{"compound": "In3GaSc2N6", "space_group": "Cm", "method": "MACE-MPA-0 (machine-learned potential)", "ΘD (elastic) [K]": 403.3}
{"compound": "Ag2BiO3", "space_group": "Pc", "method": "PBEsol", "formation energy per atom [eV atom⁻¹]": -0.6}
{"compound": "ScInGa2O6", "space_group": "P-3m1", "method": "PBEsol", "formation energy per atom [eV atom⁻¹]": -2.3}
{"compound": "InGaAs2", "space_group": "P3m1", "system": "(11-20) surface, 4.2 Å film", "method": "PBE", "average nearest-neighbor distance ⟨dNN⟩ [Å]": 2.484, "vertical distance between the film's topmost and bottommost nuclei [Å]": 2.802, "shortest nearest-neighbor distance [Å]": 2.435}
{"compound": "In2AlAs3", "space_group": "Imm2", "system": "(010) surface, 12.6 Å film", "method": "PET-MAD-S 1.6 (machine-learned potential)", "surface energy [J/m2]": 0.6}
{"compound": "Mg2CdZnO4", "space_group": "P3m1", "system": "(11-20) surface, 5.0 Å film", "method": "PBEsol", "surface energy [J/m2]": 1.1}
{"compound": "PbB2SnO6", "space_group": "R-3", "system": "neutral V_B, 40-atom cell, from the pure elements", "method": "PET-OMat-S (machine-learned potential)", "formation energy [eV]": 9.7}
{"compound": "BaTiSO2", "space_group": "P4/mmm", "method": "rev-vdW-DF2", "remark": "doubtful: it includes the strain energy of another functional's geometry", "alloy formation enthalpy from the Pm-3m parent compounds BaTiO3 and BaTiS3 [meV per atom]": 237.6}
{"compound": "TiW3C2N2", "space_group": "P3m1", "system": "Si_C (next to 6 W), 1 in 8", "method": "PBEsol", "unit-cell parameter a [Å]": 2.912, "c [Å]": 11.35, "average bond length at the dopant site (6 nearest neighbors) [Å]": 2.308, "ΔV/V (per-atom volumes) [%]": 3.062}
{"compound": "dimolybdenum nitride", "space_group": "R-3m", "system": "(11-20) surface, 4.4 Å film", "method": "PBE", "average nearest-neighbor distance ⟨dNN⟩ [Å]": 1.987, "vertical distance between the film's topmost and bottommost nuclei [Å]": 3.353, "shortest nearest-neighbor distance [Å]": 1.952}
{"compound": "YCo2Au2As2", "space_group": "Pm", "method": "PET-OMat-S (machine-learned potential)", "shear modulus (VRH average) [GPa]": 23.85, "E_Hill [GPa]": 66.25}
{"compound": "HgZrS3", "space_group": "R-3c", "system": "(11-20) surface, 13.2 Å film", "method": "WC", "electron affinity χ [eV]": 5.2}
{"compound": "CoCu4", "space_group": "C2/m", "system": "(100) surface, 3.7 Å film", "method": "PBEsol", "average nearest-neighbor distance ⟨dNN⟩ [Å]": 2.445, "vertical distance between the film's topmost and bottommost nuclei [Å]": 2.644, "shortest nearest-neighbor distance [Å]": 2.439}
{"compound": "Ta3B2", "space_group": "P4/mbm", "system": "(100) surface, 12.4 Å film", "method": "PBE", "average nearest-neighbor distance ⟨dNN⟩ [Å]": 2.188, "vertical distance between the film's topmost and bottommost nuclei [Å]": 11.18, "shortest nearest-neighbor distance [Å]": 1.787}
{"compound": "CdMg3SeTe3", "space_group": "Pmm2", "method": "LDA", "V/N [A^3/atom]": 31}
{"compound": "GeSi3O8", "space_group": "Cmmm", "system": "neutral V_Si (site 1 of 2), 24-atom cell", "method": "MS2", "net spin magnetisation per cell [μB]": 3.94, "largest single-site spin moment (m_max) [μB]": 0.544}
{"compound": "L10 PdAu", "system": "(110) surface, 12.0 Å film", "method": "PBEsol", "average nearest-neighbor distance ⟨dNN⟩ [Å]": 2.790, "vertical distance between the film's topmost and bottommost nuclei [Å]": 9.957, "shortest nearest-neighbor distance [Å]": 2.774}
{"compound": "Ru2CoNiAl4", "space_group": "R-3m", "system": "neutral Co-on-Al antisite (8-fold site), 32-atom cell", "method": "PBEsol", "average outward breathing displacement of the defect's nearest neighbours [Å]": -0.013, "greatest distance moved by any host atom [Å]": 0.034}
{"compound": "Hf2CN", "space_group": "R-3m", "system": "neutral V_N, 32-atom cell", "method": "PBEsol", "average outward breathing displacement of the defect's nearest neighbours [Å]": 0.037, "greatest distance moved by any host atom [Å]": 0.041}
{"compound": "Rb2K3Cl5", "space_group": "C2/m", "system": "(010) surface, 10.7 Å film", "method": "PET-MAD-S 1.6 (machine-learned potential)", "surface energy [J/m2]": 0.2}
{"compound": "cubic cadmium fluoride", "system": "(110) surface, 7.5 Å film", "method": "LDA", "electron affinity χ [eV]": 4.8, "measured": "CdF2 (fluorite, Fm-3m): electron affinity = 4 eV (single crystal, photoemission yield)"}
{"compound": "WMoSi4", "space_group": "P4/mmm", "system": "(101) surface, 11.9 Å film", "method": "PW91", "remark": "doubtful: it includes the strain energy of another functional's geometry", "surface energy [J/m2]": 2.1}
{"compound": "TiTa2", "space_group": "P-3m1", "system": "(0001) surface, 11.3 Å film", "method": "EAM (force field)", "surface energy [J/m2]": 2.4}
{"compound": "Ga5N2P2As", "space_group": "Cm", "system": "C_N (site 1 of 2), 1 in 6", "method": "r²SCAN", "unit-cell parameter a [Å]": 6.231, "b [Å]": 3.598, "c [Å]": 15.28, "average bond length at the dopant site (4 nearest neighbors) [Å]": 2.068, "ΔV/V (per-atom volumes) [%]": -0.270}